{"compound": "amorphous Si3N4 with 4.3 NH2 and 4.3 NH per 100 Å² of surface", "system": "reaction N-H* + Mo(NtBu)2(NMe2)2 → N-Mo(NtBu)2(NMe2)* + HNMe2 (Mo(NtBu)2(NMe2)2 = bis(tert-butylimido)bis(dimethylamido)molybdenum) at a full inhibitor layer of acetic acid (bound by AcOH + NH2* → C2H3O2* + NH3; 4.3 per nm²), less one molecule per cell,, 1.16 nm² supercell, gas pressure 10 Pa", "method": "transition-state theory on rev-vdW-DF2//r²SCAN+rVV10", "remark": "not checked against measurements; an unconfirmed saddle; its edge-sharing tetrahedra may be unusually reactive; one patch of a glass that a learned potential made; the separated products may be too high; the slab has a lower form; with estimated vibrations", "log10 of the net turnover frequency in s⁻¹ at 150 °C, neglecting competing reactions": -18.3, "log10 of the net turnover frequency in s⁻¹ at 250 °C, neglecting competing reactions": -16.1, "log10 of the net turnover frequency in s⁻¹ at 350 °C, neglecting competing reactions": -14.5}